{"compound": "splitting of surface-bound HI into hydrogen and iodine adatoms on the (0001) face of ruthenium precovered with 6.9 chlorine atoms per square nanometer", "system": "in-plane cell area 1.02 nm²", "method": "optB88-vdW//rev-vdW-DF2", "remark": "the same calculation in rev-vdW-DF2 missed its lab check on clean surfaces' barriers; any barrier to entering the layer is left out", "energy of the transition state relative to the gas-phase reactant [eV]": -0.09}